Simulation summary

## Sr3Na3AsSb2 (P-62m, No. 189)
DFT-r2SCAN results
lowest zone-centre optic mode frequency (negative when imaginary): 85.06 cm⁻¹

## Mn4PdCo3 (Im-3m, No. 229)
DFT-r2SCAN results
lowest zone-centre optic mode frequency (negative when imaginary): 146.6 cm⁻¹